With DFT (r2SCAN), we obtain for a neutral strontium vacancy in orthorhombic AuSr2 (space group Pnnm) (supercell size: 24 atoms) a DOS near EF (about ±0.4 eV) of 0.583 states/eV per atom. Calculations on the tetragonal NbHf4C5(100) surface (space group I4/m) (14.5 Å thick film) with r²SCAN+SOC (remark: doubtful: it includes the strain energy of another functional's geometry) yield a surface energy per unit area of 2.6 J m-2. Calculations on the trigonal Ag2CaS2(11-20) surface (space group P-3m1) (6.2 Å thick film) with DFT-PBEsol yield a calculated smallest direct gap of 1.065 eV. Calculations on a neutral Y vacancy in Y2Ir4Ge3Si (space group P-4m2) (40-atom cell, from the pure elements) with DFT (LDA) (remark: doubtful: it includes the strain energy of another functional's geometry) yield a formation energy E_f of 5.2 eV. Calculations on Hf2Sn2PtSe10 (space group Cm) with DFT (r2SCAN) yield a CBM effective mass of 0.95 mₑ. Calculations on Fe4NiPt5Cu2 (space group I4/mmm) with DFT-PBEsol yield a DOS near EF (about ±0.4 eV) of 0.776 states/eV per atom, an electron spin polarization in an energy window around EF of -25.10 %, a maximum local spin moment of 2.779 μB and a formation energy referenced to the P4/mmm phases of Fe2Ni3Cu and Fe2Pt3Cu of 4.589 meV atom⁻¹. With DFT (LDA), we obtain for tetragonal Mn2TaHf (space group P4/mmm) a magnetic moment per atom of 0.0 μB/atom. Calculations on Y substituting for U in URu2Si2 (space group C2/m) (1 in 6) with MACE-MPA-0 (machine-learned potential) yield an energy of substitution of -1.1 eV. With DFT (r2SCAN), we obtain for the D019 InNi3(0001) surface (8.3 Å thick film) a vacuum work function of 4.7 eV. Calculations on the tetragonal PdSr2(101) surface (space group I4/mcm) (7.6 Å thick film) with DFT (LDA) yield a calculated Eg of 0.0 eV. With DFT (r2SCAN), we obtain for a neutral iron vacancy (next to 4 Fe, 3 Ga and 1 Ir) in rhombohedral GaIrFe6 (space group R-3m) (supercell size: 32 atoms) a DOS near EF (about ±0.4 eV) of 0.487 states/eV per atom, an electron spin polarization in an energy window around EF of -24.99 %, a cell spin magnetic moment of 66.41 μB and a maximum local spin moment of 3.031 μB. With HISS+SOC, we obtain for a (100) film of Pb2SnS3 (about 8 Å thick ({110} on the underlying cubic axes), with Hg for the outermost Pb) a calculated Eg of 1.0 eV. Calculations on monoclinic PtSbAs (space group P21/c) with SevenNet-l3i5 (machine-learned potential) yield a bulk modulus K of 108 GPa. Calculations on tetragonal NiPdCo5Fe7 (space group P4mm) with hybrid DFT (HSE06) (remark: doubtful: the cell isn't fully relaxed) yield a DOS near EF (about ±0.4 eV) of 0.308 states/eV per atom, an electron spin polarization in an energy window around EF of -25.95 % and a maximum local spin moment of 3.495 μB. Calculations on rhombohedral La4Te3S (space group R-3m) with PET-OMat-S (machine-learned potential) yield an average volume per atom of 32 Å³ per atom. Calculations on P substituting for Te (site 1 of 3) in Cd2Hg2STe3 (space group Pmm2) (1 in 12) with vdW-DF2 (remark: doubtful: it includes the strain energy of another functional's geometry) yield an energy of substitution of 1.1 eV.